Relaxed structures from a DFT study of an O dangling bond (backed by three Hf) near the interface of amorphous HfO2 on monolayer MoS2

They can include metastable forms and reference structures, such as a clean host or a free molecule. Learned potentials proposed many of the starting structures, and made any amorphous part.

A reaction's end (H8Hf46Mo16O96S32), relaxed in HSE06+D3(BJ):
198
Lattice="12.6898 0 0 0 10.9897 0 0 0 19.6023" pbc="T T T"
S 7.639 1.392 1.537
S 6.052 4.133 1.546
S 9.25 4.125 1.546
S 12.424 4.125 1.549
S 1.318 6.879 1.537
S 7.64 6.886 1.528
S 10.834 6.872 1.516
S 2.905 9.646 1.545
S 12.431 9.644 1.517
S 9.239 9.656 1.547
S 1.31 1.389 1.558
S 4.465 1.394 1.559
S 10.835 1.4 1.566
S 2.887 4.129 1.575
S 4.459 6.899 1.57
S 6.053 9.644 1.563
Mo 10.844 8.711 3.042
Mo 2.888 0.476 3.101
Mo 6.06 0.48 3.091
Mo 9.228 0.486 3.079
Mo 12.417 0.463 3.088
Mo 1.306 3.215 3.108
Mo 4.479 3.221 3.099
Mo 7.649 3.225 3.071
Mo 10.833 3.232 3.097
Mo 2.892 5.968 3.096
Mo 6.063 5.971 3.077
Mo 9.234 5.972 3.057
Mo 12.418 5.967 3.07
Mo 1.315 8.713 3.065
Mo 4.478 8.724 3.098
Mo 7.644 8.713 3.068
S 1.29 1.373 4.631
S 4.477 1.39 4.638
S 7.643 1.402 4.619
S 10.809 1.385 4.622
S 2.901 4.139 4.643
S 6.074 4.146 4.616
S 9.23 4.154 4.612
S 12.413 4.158 4.628
S 1.307 6.889 4.617
S 4.487 6.885 4.626
S 7.655 6.888 4.602
S 10.815 6.886 4.58
S 2.883 9.625 4.627
S 6.074 9.633 4.631
S 9.249 9.607 4.564
S 12.422 9.605 4.587
H 9.04 10.122 6.673
H 11.267 7.438 6.946
H 9.016 3.409 7.139
O 2.475 2.036 7.217
O 12.053 2.576 7.331
O 12.134 7.523 7.35
O 11.882 10.668 7.256
O 9.142 10.794 7.35
H 6.291 5.437 7.447
Hf 10.716 1.2 7.545
O 1.585 4.772 7.614
O 6.718 6.3 7.555
O 3.621 6.627 7.644
O 5.316 3.89 7.801
O 4.29 9.808 7.821
O 8.948 2.818 7.902
O 1.888 9.789 7.952
Hf 3.078 0.524 8.314
O 5.156 1.097 8.255
Hf 1.031 2.864 8.331
Hf 3.584 4.738 8.287
O 10.997 5.017 8.333
Hf 12.642 9.296 8.396
O 7.549 8.992 8.483
Hf 0.087 5.83 8.562
Hf 3.233 8.238 8.626
Hf 6.575 2.597 8.661
Hf 5.963 10.227 8.843
O 1.272 7.531 9.053
O 7.485 0.678 9.247
O 1.044 1.125 9.295
Hf 7.193 7.062 9.258
O 10.456 0.717 9.439
O 9.091 6.431 9.435
O 10.695 8.845 9.4
Hf 9.093 10.063 9.402
O 2.949 3.215 9.583
O 7.482 4.375 9.564
Hf 9.607 4.409 9.602
O 5.285 8.092 9.566
O 0.539 4.261 9.875
O 3.708 5.538 10.176
O 3.157 0.177 10.318
O 0.427 9.719 10.347
O 12.199 6.551 10.447
O 5.945 2.539 10.526
O 11.097 3.195 10.584
O 3.046 8.29 10.744
O 8.446 8.542 10.85
O 5.78 10.573 10.775
Hf 10.214 7.353 10.932
O 8.546 2.639 11.032
O 6.481 6.217 11.072
Hf 1.164 0.526 11.185
Hf 0.868 7.958 11.17
Hf 10.3 1.567 11.322
Hf 4.609 6.983 11.286
O 8.87 10.93 11.311
Hf 7.098 1.063 11.427
O 10.262 5.347 11.369
Hf 2.962 3.983 11.462
Hf 6.85 4.156 11.559
Hf 12.201 4.673 11.628
Hf 4.034 10.201 11.858
O 1.515 5.394 11.965
O 1.801 2.295 12.096
O 11.64 8.265 12.119
O 12.046 0.768 12.193
O 4.898 4.231 12.298
O 5.211 8.602 12.485
O 2.067 10.237 12.478
Hf 8.275 9.303 12.761
O 4.552 0.632 13.044
O 6.87 2.428 13.046
O 8.198 4.683 13.039
O 9.287 7.403 12.989
O 1.523 7.876 13.02
O 3.771 6.535 13.13
O 7.136 10.875 13.174
O 9.819 1.696 13.302
O 12.322 3.585 13.362
O 9.966 9.836 13.521
O 2.799 4.02 13.685
O 12.207 6.157 13.651
Hf 1.797 6.069 13.977
Hf 11.069 7.95 14.049
Hf 11.197 0.36 14.131
Hf 1.333 2.597 14.136
O 6.039 5.962 14.195
Hf 8.554 3.025 14.283
Hf 5.032 7.745 14.327
Hf 5.915 0.901 14.441
Hf 4.655 4.476 14.444
Hf 8.073 6.295 14.4
O 7.195 8.321 14.386
Hf 1.615 9.447 14.374
O 12.271 9.593 14.527
O 1.712 0.533 14.661
O 3.569 9.099 14.83
O 4.807 2.509 15.139
O 10.021 6.189 15.132
Hf 11.588 4.788 15.169
O 12.461 1.76 15.339
O 0.955 4.558 15.315
O 10.207 3.282 15.45
O 1.362 7.534 15.364
O 7.542 1.797 15.537
O 7.837 4.544 15.514
O 3.454 5.84 15.465
O 5.721 10.313 15.66
O 10.207 0.539 15.806
O 9.978 8.714 15.875
O 2.276 2.586 16.1
O 12.01 6.525 16.435
O 5.254 7.816 16.355
O 7.864 6.954 16.479
O 5.303 4.52 16.594
Hf 7.076 8.914 16.575
O 1.661 9.672 16.632
Hf 1.296 0.717 16.705
Hf 3.904 9.509 16.839
Hf 11.246 2.086 17.027
Hf 4.247 2.451 17.095
O 11.856 4.073 17.149
Hf 10.203 7.122 17.112
Hf 0.848 7.721 17.238
O 8.096 10.526 17.16
O 3.353 0.529 17.293
Hf 1.241 3.978 17.283
Hf 7.218 5.081 17.327
Hf 10.284 10.189 17.344
O 12.091 0.128 17.405
Hf 3.817 5.983 17.439
Hf 7.764 1.557 17.503
O 1.654 5.915 17.843
O 3.075 7.911 17.793
O 5.818 1.57 17.916
O 11.65 8.462 17.926
O 0.567 2.208 18.002
O 3.265 3.992 18.037
O 7.832 3.442 18.135
O 5.658 9.46 18.133
O 9.761 1.28 18.181
O 9.188 5.664 18.22
O 9.021 8.526 18.264
O 5.679 6.09 18.516
H 5.84 10.336 18.494
H 9.558 4.877 18.625
H 5.84 6.871 19.05
H 8.919 8.403 19.208

A reaction's end (H8Hf46Mo16O96S32), relaxed in HSE06+D3(BJ):
198
Lattice="12.6898 0 0 0 10.9897 0 0 0 19.6023" pbc="T T T"
S 5.91 4.039 1.548
S 7.504 6.797 1.547
S 1.155 1.297 1.57
S 4.317 1.296 1.56
S 7.504 1.294 1.554
S 10.679 1.304 1.594
S 2.733 4.035 1.575
S 9.103 4.04 1.567
S 12.267 4.04 1.565
S 1.168 6.78 1.552
S 4.313 6.796 1.566
S 10.673 6.781 1.554
S 2.748 9.549 1.551
S 5.909 9.544 1.572
S 9.072 9.559 1.566
S 12.267 9.556 1.554
Mo 2.738 0.382 3.106
Mo 5.909 0.384 3.097
Mo 9.077 0.384 3.112
Mo 12.269 0.379 3.111
Mo 1.157 3.124 3.117
Mo 4.33 3.126 3.097
Mo 7.5 3.131 3.085
Mo 10.683 3.143 3.118
Mo 2.744 5.872 3.1
Mo 5.917 5.877 3.08
Mo 9.083 5.88 3.088
Mo 12.269 5.879 3.091
Mo 1.165 8.615 3.079
Mo 4.326 8.626 3.098
Mo 7.493 8.621 3.09
Mo 10.675 8.621 3.071
S 1.153 1.286 4.647
S 4.328 1.297 4.638
S 7.484 1.308 4.636
S 10.667 1.3 4.645
S 2.758 4.045 4.642
S 5.919 4.051 4.619
S 9.077 4.058 4.634
S 12.27 4.069 4.641
S 1.167 6.793 4.63
S 4.338 6.789 4.625
S 7.496 6.793 4.619
S 10.667 6.796 4.614
S 2.738 9.53 4.632
S 5.912 9.54 4.64
S 9.085 9.512 4.604
S 12.27 9.514 4.603
H 9.033 10.137 6.689
H 11.281 7.474 6.943
H 9.013 3.432 7.131
O 2.506 2.085 7.208
O 11.917 10.717 7.246
O 12.068 2.607 7.327
O 12.15 7.568 7.342
O 9.178 10.805 7.364
Hf 10.732 1.232 7.536
H 6.334 5.467 7.465
O 1.622 4.816 7.611
O 6.77 6.326 7.57
O 3.656 6.661 7.675
O 5.362 3.93 7.82
O 4.331 9.864 7.817
O 8.957 2.848 7.901
O 1.922 9.852 7.946
Hf 3.123 0.585 8.312
O 5.21 1.143 8.262
Hf 1.05 2.908 8.313
Hf 3.622 4.766 8.298
O 11.031 5.062 8.314
Hf 12.672 9.343 8.379
O 7.602 9.024 8.498
Hf 0.121 5.877 8.555
Hf 3.257 8.3 8.604
Hf 6.63 2.638 8.668
Hf 6.012 10.261 8.84
O 1.293 7.591 9.035
O 7.532 0.71 9.266
O 1.084 1.18 9.293
Hf 7.257 7.091 9.266
O 10.489 0.757 9.439
O 10.75 8.883 9.418
Hf 9.146 10.091 9.417
O 9.154 6.48 9.452
O 5.34 8.138 9.546
O 2.981 3.24 9.586
O 7.537 4.426 9.575
Hf 9.662 4.46 9.599
O 0.552 4.299 9.845
O 3.789 5.535 10.191
O 3.199 0.226 10.317
O 0.455 9.785 10.331
O 6.003 2.58 10.538
O 12.252 6.587 10.458
O 11.139 3.234 10.584
O 3.087 8.339 10.704
O 5.827 10.601 10.775
O 8.503 8.575 10.87
O 8.586 2.676 11.037
Hf 10.277 7.391 10.976
O 6.528 6.256 11.08
Hf 1.199 0.571 11.174
Hf 4.657 7.043 11.234
Hf 0.885 8.028 11.154
Hf 10.346 1.611 11.325
O 8.926 10.963 11.333
Hf 7.148 1.095 11.428
O 10.311 5.38 11.377
Hf 3.057 3.982 11.473
Hf 6.923 4.196 11.57
Hf 12.258 4.702 11.627
O 1.586 5.356 11.944
Hf 4.082 10.254 11.854
O 1.86 2.315 12.105
O 12.084 0.811 12.206
O 11.694 8.313 12.152
O 4.984 4.216 12.327
O 5.23 8.629 12.485
O 2.109 10.267 12.454
Hf 8.335 9.339 12.772
O 4.607 0.713 13.01
O 9.347 7.443 13.017
O 1.603 7.887 12.967
O 6.944 2.466 13.07
O 8.262 4.723 13.076
O 3.826 6.522 13.065
O 7.176 10.902 13.18
O 9.869 1.766 13.301
O 12.386 3.619 13.372
O 12.276 6.181 13.599
O 10.003 9.86 13.586
O 2.872 4.025 13.704
Hf 1.877 6.066 13.925
Hf 11.226 0.391 14.143
Hf 1.376 2.62 14.129
Hf 11.152 7.976 14.146
O 6.115 5.988 14.196
Hf 8.622 3.075 14.317
Hf 5.026 7.718 14.292
Hf 1.681 9.461 14.328
Hf 5.963 0.976 14.413
Hf 4.744 4.486 14.44
Hf 8.15 6.351 14.419
O 7.234 8.367 14.392
O 12.359 9.641 14.515
O 1.758 0.549 14.663
O 3.65 9.179 14.794
O 4.842 2.539 15.167
Hf 11.653 4.914 15.161
O 10.058 6.257 15.156
O 12.501 1.771 15.345
O 1.024 4.617 15.318
O 1.569 7.543 15.29
O 10.293 3.392 15.441
O 3.586 5.896 15.417
O 7.559 1.877 15.581
O 7.923 4.631 15.565
O 5.731 10.431 15.675
O 10.169 0.719 15.754
O 10.19 8.819 15.959
O 2.291 2.584 16.103
O 12.073 6.848 16.225
O 5.304 7.866 16.308
Hf 7.033 8.985 16.499
O 5.395 4.58 16.602
O 7.973 7.128 16.609
O 1.718 9.671 16.636
Hf 1.275 0.71 16.689
Hf 3.943 9.565 16.809
Hf 11.262 2.194 16.977
Hf 4.262 2.42 17.108
O 11.924 4.209 17.14
Hf 1.115 7.685 17.189
O 3.345 0.545 17.31
Hf 1.3 3.976 17.266
Hf 10.316 7.269 17.278
O 8.055 10.532 17.29
O 12.069 0.086 17.384
Hf 7.306 5.175 17.37
Hf 3.939 5.951 17.413
Hf 10.153 10.373 17.369
Hf 7.741 1.642 17.547
O 1.812 5.889 17.762
O 3.191 7.912 17.755
O 5.814 1.579 17.978
O 0.534 2.227 17.963
O 3.336 3.972 18.027
O 9.757 1.429 18.145
O 5.659 9.473 18.117
O 7.788 3.504 18.195
O 9.273 5.692 18.208
O 5.748 6.178 18.521
O 12.164 7.737 18.464
O 9.869 8.763 18.494
H 5.865 10.329 18.51
H 9.668 4.945 18.662
H 5.883 6.998 19.003
H 11.937 8.352 19.167
